orthorhombic Hf3N2O3(100) slab (Cmcm), terminated by Hf3N2O3 over Hf3N2O3, from the bulk band edges by DFT-HSE06 => electron affinity χ 1.41 eV
tetragonal Ga4MgMnSe8(100) slab (P-4), terminated by Se over half a layer of Se and MgGa2, from the bulk band edges by DFT-HSE06 => electron affinity χ 4.28 eV
monoclinic K4S14Ti3(11-1) slab (C2/c), terminated by K over S, from the bulk band edges by DFT-r2SCAN => electron affinity χ 3.06 eV
cubic AgBiBr6Cs2(110) slab, terminated by half a layer of Br over Cs2AgBiBr2, from the bulk band edges by DFT-HSE06 => electron affinity χ 4.12 eV
AgAlTeSe (Cc), (11-1) surface, ending in Te over Al, from the bulk band edges by r²SCAN+rVV10 => electron affinity χ 4.01 eV
trigonal GeO16Si7(01-11) slab (P3_121), terminated by 3 O over O, from the bulk band edges by DFT-r2SCAN => electron affinity χ 2.26 eV
triclinic C4H14Br4N2Pb(001) slab (P-1), terminated by half a layer of Pb over 2 Br, 2 H, 2 H and 2 N, from the bulk band edges by r²SCAN+rVV10 => electron affinity χ 2.33 eV
rhombohedral O12WY6(11-20) slab (R-3), terminated by Y over O, from the bulk band edges by DFT-r2SCAN => electron affinity χ 0.83 eV
rhombohedral BrNSr2(10-14) slab (R-3m), terminated by Sr over NBr, from the bulk band edges by DFT-HSE06 => electron affinity χ 0.78 eV
cubic Co3S4(311) slab (Fd-3m), terminated by 3 S over S, from the bulk band edges by DFT-r2SCAN => electron affinity χ 5.30 eV
monoclinic CaNb2O21P6(11-1) slab (C2/m), terminated by half a layer of O over Ca, from the bulk band edges by DFT-r2SCAN => electron affinity χ 6.02 eV
AgIrF6 (R-3), (10-14) surface, ending in F over F, from the bulk band edges by DFT-r2SCAN => electron affinity χ 7.17 eV
orthorhombic O4ScV(010) slab (Cmcm), terminated by half a layer of Sc over 2 O, from the bulk band edges by DFT-r2SCAN => electron affinity χ 5.44 eV
trigonal Mg2P2Sr(10-12) slab (P-3m1), terminated by P over Mg, from the bulk band edges by DFT-HSE06 => electron affinity χ 2.69 eV
Ge(TeO3)2 (P21/c), (001) surface, ending in O over Te, from the bulk band edges by DFT-r2SCAN => electron affinity χ 3.06 eV
K2In2B2P4O16(OH)2 (P-1), (001) surface, ending in O over K, from the bulk band edges by DFT-r2SCAN => electron affinity χ 2.32 eV
orthorhombic Gd2OSe2(001) slab (Pnma), terminated by Se over Gd, Gd, O, Se and Se, from the bulk band edges by DFT-HSE06 => electron affinity χ 3.95 eV
aphthitalite (K3NaO8S2), (0001) surface, terminated by half a layer of K over O, from the bulk band edges by DFT-r2SCAN => electron affinity χ 0.05 eV
melilite-type Be2GeO7Pr2(100) slab, terminated by O over Pr, from the bulk band edges by DFT-HSE06 (remark: 4f levels left out) => electron affinity χ 0.43 eV
tetragonal BeMgO4Zn2(101) slab (I-42m), terminated by half a layer of Be over O, from the bulk band edges by DFT-HSE06 => electron affinity χ 3.33 eV
orthorhombic F4MgSr(010) slab (Cmc2_1), terminated by F over SrF, from the bulk band edges by DFT-HSE06 => electron affinity χ 0.78 eV
orthorhombic BO2TeY(110) slab (Cmc2_1), terminated by Te over Y, from the bulk band edges by DFT-HSE06 => electron affinity χ 3.08 eV
cubic GeNi4O8Ti(100) slab (F-43m), terminated by half a layer of Ni2O4 over Ge, from the bulk band edges by r²SCAN+U => electron affinity χ 4.28 eV
KAuS5 (Ibam), (010) surface, ending in S over 2 S and AuS2, from the bulk band edges by DFT-r2SCAN => electron affinity χ 4.14 eV
orthorhombic Pt3Rb2S6U(011) slab (Fmmm), terminated by 2 S over RbS, from the bulk band edges by DFT-r2SCAN => electron affinity χ 4.33 eV
orthorhombic F4Pt(010) slab (Fdd2), terminated by half a layer of F over half a layer of F and Pt, from the bulk band edges by DFT-HSE06 => electron affinity χ 8.96 eV
YZnPO (R-3m), (0001) surface, ending in Zn over P, from the bulk band edges by DFT-r2SCAN => electron affinity χ 2.83 eV
orthorhombic perovskite NdO3Ti(010) slab, terminated by half a layer of NdO over O, from the bulk band edges by DFT-HSE06 (remark: 4f levels left out) => electron affinity χ 0.84 eV
Ba3Ga2N4 (Pnna), (111) surface, ending in Ga over Ba, from the bulk band edges by DFT-r2SCAN => electron affinity χ -0.01 eV
In3GaO6 (Ia-3), (110) surface, ending in InO2 over O, from the bulk band edges by DFT-HSE06 => electron affinity χ 4.66 eV
tetragonal MnO4V2(110) slab (I4_1/a), terminated by half a layer of Mn over 2 O, from the bulk band edges by r²SCAN+U => electron affinity χ 2.81 eV
cubic GaIn3P4(210) slab (P-43m), terminated by P over InGa, from the bulk band edges by DFT-HSE06 => electron affinity χ 3.75 eV